First-principles data

* ZrTaNbVC4 [R3m], biaxially strained by +3% in the (0001) plane, cell otherwise fixed: r2SCAN+D3(BJ)-ATM+SOC (remark: doubtful: it includes the strain energy of another functional's geometry) strain-induced change in total energy 24.89 meV atom⁻¹
* Mg7Ta [Fm-3m], +3% axial strain along [001] at fixed cross-section: GGA-PBE strain-induced change in total energy 3.983 meV atom⁻¹, tension-positive uniaxial stress 2.015 GPa
* AuAg2Bi2 [Cmce], -2.4% (100) biaxial strain: GGA-PBEsol strain-induced change in total energy 11.28 meV atom⁻¹, mean in-plane stress σ_∥ (positive = tensile) -3.732 GPa
* SiC (carborundum) [P3m1], +3% (10-10) biaxial strain: PET-OMAD-S (machine-learned potential) strain-induced change in total energy 28.53 meV atom⁻¹, mean in-plane stress σ_∥ (positive = tensile) 14.13 GPa
* corundum-type Ti2O3 [R-3c], +3% biaxial strain in the (0001) plane: GGA-PBEsol strain-induced change in total energy 17.98 meV atom⁻¹, mean in-plane stress σ_∥ (positive = tensile) 9.577 GPa
* BiSn [Fm-3m], +2% axial strain along [110] at fixed cross-section: PBE+D3(BJ) strain-induced change in total energy 3.097 meV atom⁻¹, tension-positive uniaxial stress 1.512 GPa
* WMoSe4, sheet, +0.75% uniaxial strain in its plane, at right angles to a shortest lattice vector: GFN1-xTB (tight binding) strain-induced change in total energy 0.498 meV atom⁻¹, uniaxial stress as force per unit width (positive for tension) 0.654 N/m
* PbWS2Se2 [P2/m], under uniaxial strain of -1.6% in the [001] direction: rev-vdW-DF2 strain-induced change in total energy 1.320 meV atom⁻¹, tension-positive uniaxial stress -1.220 GPa